| Crystal | Space group | System | Method | Result |
|---|---|---|---|---|
| CdAlSbS | R3m | (11-20) surface plane, t_film = 8.5 Å | DFT-HSE06 | ionisation energy 5.7 eV |
| VNi2Te3 | P2_1/m | neutral vanadium self-interstitial, 24-atom simulation cell | DFT (LDA) | near-Fermi-level density of states (DOS, window half-width ≈ 0.4 eV) 0.736 states/eV per atom; net magnetic moment of the simulation cell (spin only) 0.002 μ_B; maximum site-projected spin moment 0.002 μ_B |